DFT results

Task: estimate the r2SCAN result for Y2Ag5Zn12 [R-3m, #166].
Answer: colour CIELAB (L*) 80, colour CIELAB (a*) 5, colour CIELAB (b*) 2 and colour CIELAB (C*) 5

Task: estimate the r2SCAN result for Cs2MoC2O4S5 [Pna21, #33].
Answer: calculated least direct gap 1.58 eV

Task: estimate the r2SCAN result for CaPtSn4 [P21/m, #11].
Answer: width of hyperbolic range 0.00 eV and mean interband ε2 from 800 to 2500 nm 61

Task: estimate the r2SCAN result for Na2SrP4O12 [P4/nbm, #125].
Answer: mean Bader basin volume (Na) 8.5 Å³, mean Bader basin volume (Sr) 16.3 Å³, mean Bader basin volume (P) 2.9 Å³ and mean Bader basin volume (O) 16.2 Å³

Task: estimate the r2SCAN+U result for Na14Mn2O9 [P-3, #147].
Answer: gap slope with pressure 24.4 meV/GPa, calculated gap slope with log volume -1.40 eV, calculated least direct gap slope with log volume -1.44 eV, log moment slope with log volume 0.01 and hydrostatic bulk modulus 57.6 GPa

Task: estimate the r2SCAN result for Y4PdSn8 [Pmm2, #25].
Answer: interband ε2 (0.5 eV) 80, interband ε2 (0.75 eV) 47, interband ε2 (1 eV) 31, interband ε2 (1.25 eV) 27, interband ε2 (1.5 eV) 24 and interband ε2 (2 eV) 20

Task: estimate the r2SCAN result for Th3AmO8 [R-3m, #166].
Answer: electron effective mass 17.00 m_e

Q: What does r2SCAN+rVV10 give for La4GeTeS2 [P2/m, #10]?
A: The volume is 29 Å³/atom.

Q: What does r2SCAN+rVV10 give for LaTe2 [Immm, #71]?
A: The electron effective mass is 0.29 m_e.

Task: estimate the r2SCAN result for Cu2InAlSe4 [I-4].
Answer: bulk modulus 66 GPa

Task: estimate the r2SCAN+rVV10 result for C3H4EuN4O3 [P21/c, #14].
Answer: magnetisation 0.48 T

Q: What does r2SCAN give for Mg4Al3 [P6/mmm, #191]?
A: The interband ε2 (3 eV) is 5.3 and the interband ε2 (5 eV) is 1.2.

Q: What does r2SCAN give for Zr7Co2Rh2 [Imm2]?
A: The electrons per atom (filled shells, Zr 4d) is 3.1, the band centre from the Fermi level (filled shells, Zr 4d) is -2.02 eV, the electrons per atom (filled shells, Co 3d) is 7.9, the band centre from the Fermi level (filled shells, Co 3d) is -2.16 eV, the electrons per atom (filled shells, Rh 4d) is 8.3 and the band centre from the Fermi level (filled shells, Rh 4d) is -3.07 eV.

Q: What does r2SCAN give for ZrIn2 [Pnma, #62]?
A: The mean interband ε2 from 800 to 2500 nm is 26.

Task: estimate the r2SCAN+SOC result for In4GeS4 [Pa-3, #205].
Answer: valence split off energy 0.11 eV, valence spin splitting 0.00 meV, valence spin splitting coefficient α 0.00 eV Å, conduction spin splitting 0.00 meV and conduction spin splitting coefficient α 0.00 eV Å

Task: estimate the r2SCAN result for La2AlGe3 [Imm2, #44].
Answer: electrons per atom (filled shells, Ge 4s) 1.3, band centre from the Fermi level (filled shells, Ge 4s) -9.15 eV, electrons per atom (filled shells, Ge 4p) 2.8 and band centre from the Fermi level (filled shells, Ge 4p) -3.35 eV

Q: What does r2SCAN give for RbZn(HSeO3)2Br [P2/c]?
A: The nearest neighbours (H–O) is 1.00 Å, the nearest neighbours (Se–O) is 1.68 Å, the nearest neighbours (Zn–O) is 2.02 Å, the nearest neighbours (Zn–Br) is 2.45 Å and the nearest neighbours (Rb–O) is 2.98 Å.

Q: What does r2SCAN give for Ca2MgAu4Si3 [P-4m2, #115]?
A: The interband ε2 (3 eV) is 13 and the interband ε2 (5 eV) is 5.9.

Q: What does HSE06 give for CoIrS4 [P21/c, #14]?
A: The calculated band gap is 0.0 eV.

Q: What does HSE06 give for Tl2BaPuBr8 [P2/m, #10]?
A: The calculated band gap is 1.1 eV.

Q: What does r2SCAN give for FrNaF2 [P4/nmm]?
A: The field gradient Vzz (Fr) is 10.3 ×10²¹ V/m², the field gradient's asymmetry (Fr) is 0.00, the field gradient Vzz (Na) is 0.55 ×10²¹ V/m², the field gradient's asymmetry (Na) is 0.00, the quadrupole coupling size (Na) is 1.39 MHz and the highest NQR line (Na) is 0.693 MHz.

Q: What does r2SCAN give for Ta3Au4 [I4/mmm, #139]?
A: The permittivity at 633 nm (ε1) is 5.0 and the permittivity at 633 nm (ε2) is 20.

Task: estimate the r2SCAN result for PdPtAgZn [P4mm] (remark: metallic, and in good metals electrons carry most of the heat).
Answer: bulk over shear modulus 3.26, longitudinal sound speed 4.17 km/s, transverse sound speed 1.95 km/s, mean sound speed 2.19 km/s, Debye temperature 264 K and minimum lattice thermal conductivity 0.74 W/(m K)

Task: estimate the r2SCAN result for BaNiIrGe2 [I-4m2].
Answer: unscreened plasma energy of free electrons 3.61 eV, least unscreened plasma energy over polarisations 2.84 eV, lowest plasmon 12.66 eV, plasmonic quality −ε1/ε2 at 633 nm 0.26, sunlight absorbed by an opaque piece 48 % and daylight through a 10 nm film 37 %

Task: estimate the r2SCAN result for NiPd3 [Pmm2, #25].
Answer: reflectance (450 nm) 61 %, reflectance (550 nm) 64 %, reflectance (633 nm) 67 % and reflectance (650 nm) 67 %

Q: What does r2SCAN give for CaScIn [P63/mmc, #194]?
A: The formation energy is -0.4 eV/atom.

Q: What does r2SCAN give for Ag4AlSn [P4/mmm, #123] (remark: metallic, and in good metals electrons carry most of the heat)?
A: The bulk over shear modulus is 5.57, the longitudinal sound speed is 3.55 km/s, the transverse sound speed is 1.35 km/s, the mean sound speed is 1.53 km/s, the Debye temperature is 173 K and the minimum lattice thermal conductivity is 0.50 W/(m K).

Q: What does r2SCAN give for AgBiZnO4 [Imma]?
A: The nearest neighbours (Bi–O) is 2.09 Å, the nearest neighbours (Zn–O) is 2.10 Å and the nearest neighbours (Ag–O) is 2.24 Å.

Q: What does r2SCAN give for Y17Al12 [I-43m, #217]?
A: The nearest neighbours (Al–Al) is 2.76 Å, the nearest neighbours (Y–Al) is 3.19 Å and the nearest neighbours (Y–Y) is 3.21 Å.

Q: What does r2SCAN give for Mg4Pt2GaSi [P-6m2, #187]?
A: The plasma frequency is 4.93 eV, the rms Fermi velocity is 10.2 ×10⁵ m/s, the resistivity times mean free path is 21.4 ×10⁻¹⁶ Ω m², the lowest plasma frequency is 1.13 eV, the highest plasma frequency is 5.98 eV and the resistivity times mean free path along best axis is 14.6 ×10⁻¹⁶ Ω m².

Task: estimate the r2SCAN result for Fr5OsO6 [C2/m].
Answer: magnetic moment 0.1 μB/atom

Task: estimate the r2SCAN+SOC result for RbCaPbF7 [Cmcm, #63].
Answer: valence spin splitting 0.00 meV, valence spin splitting coefficient α 0.00 eV Å, conduction spin splitting 0.00 meV and conduction spin splitting coefficient α 0.00 eV Å